When the reaction Ru(cymene)(tmm)* → Ru(cyclo[C(CH(CH3)2)CHCHC(CH2)CHCH])(tmm)* + H* on Ru(0001) precovered with 7.5 O per nm² (1.59 nm² cell, cymene: p-cymene, tmm: trimethylenemethane) is calculated with RPBE//rev-vdW-DF2 (remark: the barrier may be too high, as the path starts above the reactants' lowest state), the ETS(covered) − ETS(clean), both relative to the gas phase is 0.69 eV.